ωB97M-V//PBE0-D3(BJ) run on gas-phase reaction [Zr(vinyl)4]2 → 2 Zr(vinyl)4 (remark: not checked against measurements) finished: dissociation enthalpy at 298 K = 81.2 kJ/mol, Gibbs energy of reaction at 298 K and 1 bar = 10 kJ/mol, Gibbs energy of reaction at 500 K and 1 bar = -35 kJ/mol
rev-vdW-DF2//PBE0-D3(BJ) run on the gas-phase reaction Ir2Cl6 → 2 IrCl3 (remark: not checked against measurements; an entropy counts only the lowest spin's states; a ground state's spin is unsure) finished: dissociation enthalpy at 298 K = 253.7 kJ/mol